Calculations on a single Mg adatom on the Pd(111) surface with PBEsol yield a minimum adatom–Pd distance in the ground-state adsorption geometry of 2.52 angstrom, an elevation above the unadsorbed surface's outermost atom at the energetically lowest site of 1.93 angstrom, a Bader charge at the most stable site of 1.27 e, an abs(μ_spin) on the adatom (Hirshfeld, lowest site) of 0.00 Bohr magnetons and an energy cost of moving from the fcc to the hcp hollow of -0.027 eV.